Calculated properties

| Crystal | System | Theory | Remark | Thermodynamic charge transition level ε(+3/+1) referenced to the GaN valence band maximum [eV] |
|---|---|---|---|---|
| nitrogen vacancy (V_N) in the vicinity of the Al₂SiO₅/GaN(0001) interface | depth 1.5 Å in GaN, interface 1 = Ga-polar (0001) GaN meeting Al₂SiO₅, 4 Ga nearest neighbours | TASK | one site in one model; the defect moves or rebonds away from this site; includes a wider rearrangement of the stack; not converged with the cell's size; the same calculation in HSE06 missed its lab check | 2.12 |